{"compound": "amorphous SiO2 with 4.1 OH per nm²", "system": "dicarbonyl(methylcyclopentadienyl)(nitrosyl)molybdenum adsorbed on a full inhibitor layer of (dimethylamino)trimethylsilane (bound by SiMe3(NMe2) + H* → SiC3H9* + C2H7N; 2.8 per nm²), 1.45 nm² cell, gas at 10 Pa", "method": "transition-state theory on rev-vdW-DF2//r2SCAN+rVV10", "remark": "not checked against measurements; one patch of a glass that a learned potential made; the slab has a lower form; with estimated vibrations", "common logarithm of the fraction of sites occupied by the intact molecule at equilibrium at 250 °C, disregarding reactions": -10.0}
{"compound": "bare Cu(111)", "system": "bis(2,4-dimethylpentadienyl)ruthenium adsorbed, 1.48 nm² cell", "method": "transition-state theory on rev-vdW-DF2//r2SCAN+rVV10", "remark": "this method missed its lab check on desorption", "Arrhenius desorption activation energy of the intact molecule at 250 °C [eV]": 0.78, "decadic logarithm of the molecular desorption rate constant in s⁻¹ at 150 °C": 7.8, "decadic logarithm of the molecular desorption rate constant in s⁻¹ at 250 °C": 9.6, "decadic logarithm of the molecular desorption rate constant in s⁻¹ at 350 °C": 10.8, "decadic logarithm of the molecular desorption rate constant in s⁻¹ at 450 °C": 11.7}
{"compound": "amorphous HfO₂ with 6.7 OH/nm²", "system": "tris(cyclopentadienyl)lanthanum adsorbed on a full inhibitor layer of butanethiol (bound by BuSH + OH* → C4H9S* + H2O; 3.3 per nm²), 1.19 nm² cell", "method": "transition-state theory on r2SCAN+rVV10", "remark": "not checked against measurements; one patch of a glass that a learned potential made; with estimated vibrations", "Arrhenius desorption activation energy of the intact molecule at 250 °C [eV]": 1.20, "base-10 logarithm of the Arrhenius A factor for non-dissociative desorption in s⁻¹ at 250 °C": 19.1, "decadic logarithm of the molecular desorption rate constant in s⁻¹ at 150 °C": 4.8, "decadic logarithm of the molecular desorption rate constant in s⁻¹ at 250 °C": 7.5, "decadic logarithm of the molecular desorption rate constant in s⁻¹ at 350 °C": 9.4}
{"compound": "clean ruthenium (0001) surface", "system": "reaction 2 SiC4H11O3* → SiC4H12O3* + C4H9 + SiHO3* at a full inhibitor layer of butyltrihydroxysilane (bound by Si(nBu)(OH)3 → SiC4H11O3* + ½ H2; 5.1 per nm²), 1.57 nm² cell", "method": "transition-state theory on optB88-vdW//r2SCAN+rVV10", "remark": "r2SCAN+rVV10 missed its lab check on layers' densities and losses; with estimated vibrations", "Arrhenius activation energy of the forward reaction at 250 °C [eV]": 2.61, "log10 of the forward rate constant in s⁻¹ at 250 °C": -11.3, "base-10 logarithm of the per-site forward rate in s⁻¹ at 250 °C, assuming no reverse reaction": -11.3}
{"compound": "TiN (100), bare", "system": "bis(ethylcyclopentadienyl)ruthenium adsorbed on a full inhibitor layer of CF3C2H4SH (bound by CF3C2H4SH → C3H4SF3* + ½ H2; 5.6 per nm²), less one molecule per cell,, 1.78 nm² cell", "method": "r2SCAN+rVV10", "remark": "not checked against measurements", "molecular adsorption energy, E(surface + molecule) − E(surface) − E(molecule) [eV]": -0.72}
{"compound": "clean tungsten (110) surface", "system": "reaction Hf(NMe2)4 → C8H23HfN4* + H* (by C-H scission; Hf(NMe2)4 = tetrakis(dimethylamido)hafnium) at a full inhibitor layer of diethyl disulfide (bound by Et2S2 → 2 C2H5S*; 2.7 per nm²), less one molecule per cell,, 1.48 nm² cell, gas at 10 Pa", "method": "transition-state theory on rev-vdW-DF2//r2SCAN+rVV10", "remark": "not checked against measurements; an unconfirmed saddle; assumes that the H is carried off; with estimated vibrations", "base-10 logarithm of the per-site net rate in s⁻¹ at 150 °C, assuming no competing reactions": -4.4, "base-10 logarithm of the per-site net rate in s⁻¹ at 250 °C, assuming no competing reactions": -4.9, "base-10 logarithm of the per-site net rate in s⁻¹ at 350 °C, assuming no competing reactions": -5.2}